Simulation summary

rhombohedral lanthanum aluminium oxide (space group R-3c), Ni replacing Al, 25% Ni-doped; DFT-PBEsol; calculated gap between filled and empty levels: 0.000 eV